DFT results

We ran r2SCAN+rVV10 on monoclinic Ce₂(CN₂)₃ (cerium(III) carbodiimide) (space group C2/m, monoclinic) and found that its energy of formation is -0.9 eV/atom.
We ran DFT-PBEsol on rhombohedral MnBe₂Si (space group R3m, rhombohedral) (remark: the magnetic order is undecided) and found that its largest atomic moment is 1.05 μB, its magnetisation is 0.29 T, its size of the spin polarisation at Fermi level is 68 % and its lead of parallel spins over the best other order is 2 meV per magnetic atom.